a-SiO2/a-InGaZnO4 stack, O atom (bonded to 1 Ga at 1.84 Å, 1 Zn at 2.16 Å and 2 In at 2.22 to 2.44 Å; 2.8 Å from the defect's centre; 3.8 Å into the amorphous InGaZnO4 from the interface) at interstitial O (charge -2; 3.6 Å into the amorphous InGaZnO4 from the interface) in a stack by HSE06 ΔSCF (remark: atoms' shifts narrowly missed their lab check; one small model of the interface; includes a wider rearrangement of the stack) → O 1s chemical shift from the average binding energy in the bulk-like region of the amorphous InGaZnO4 in the absence of the defect -0.49 eV
pristine NiAl(110), ordered monolayer of the thiol C11H22S (R-SH → RS* + ½ H2, R = undec-10-enyl), molecular coverage 3.46 nm⁻², 2 per periodic cell by r2SCAN+rVV10 on rev-vdW-DF2 geometries (remark: not checked against measurements) → reaction energy per molecule relative to the uncoated surface and gas-phase molecules (negative = favorable) -2.05 eV, WF of the uncoated surface 4.87 eV